{"formula": "gaseous CrCp(CO)2(NO)⁺", "case": "doublet, cation of: dicarbonyl(cyclopentadienyl)(nitrosyl)chromium", "xc": "ωB97X-D3(BJ)", "energy of zero-point vibrations [eV]": 3.010}
{"formula": "HfSiO4", "sg": "I41/amd", "case": "F on O's site next to Y on Hf's site, charge 0, Cs symmetry, local vibrational mode: the only one, mainly a stretch of Si-F, in a phonon gap", "xc": "HSE06 at r²SCAN's lattice", "remark": "its lab check passed, but had no case like this", "harmonic vibrational wavenumber [cm⁻¹]": 760}
{"formula": "zinc-blende CdTe", "sg": "F-43m, No. 216", "case": "substitutional Mo on the Cd site, total spin moment of 3 μB in the +1 charge state and 4 μB in the 0 charge state", "xc": "HSE06 + one-dimensional multiphonon theory", "remark": "from an extrapolated curve; such values missed their lab check badly, and real capture can be far faster", "hole capture cross section by direct multiphonon emission at room temperature for the defect in charge state 0 [cm²]": 1.6e-18, "hole capture cross section by direct multiphonon emission at 150 K for the defect in charge state 0 [cm²]": 1.2e-21, "hole capture cross section by direct multiphonon emission at 450 K for the defect in charge state 0 [cm²]": 2.5e-17, "hole trapping coefficient at room temperature via direct multiphonon emission, trap charge state 0 prior to capture [cm³/s]": 2.1e-11, "local Arrhenius activation energy of the cross-section for capturing a hole at charge 0, near 300 K [eV]": 0.21}
{"formula": "substitutional Hf at the Si site 3.3 Å below the Ni/Si-terminated NiSi(010) surface", "case": "indices refer to a cell with b < a < c", "xc": "rev-vdW-DF2", "Hf height above the topmost atoms of the clean surface [Å]": -3.09, "Hf offset from the lattice site [Å]": 0.44, "shortest Hf–Ni distance [Å]": 2.49, "shortest Hf–Si distance [Å]": 2.77, "net charge on hafnium (Bader partitioning) [e]": 1.48, "maximum host-atom displacement Δr_max [Å]": 0.69}